{"formula": "beta-FeB(001) surface", "sg": "Pnma", "case": "thickness t = 4.0 Å", "xc": "LDA", "work function [eV]": 4.90, "experimental value": "FeB (Pnma): work function = 3.6 eV"}
{"formula": "C", "sg": "Fmmm", "case": "neutral O interstitial, 48-atom cell, from the pure elements", "xc": "r2SCAN+rVV10", "formation energy [eV]": 1.59}